Calculations on Zr$_4$N$_5$ (I4/m) with r2SCAN yield a formation energy from the elements of -1.79 eV atom⁻¹.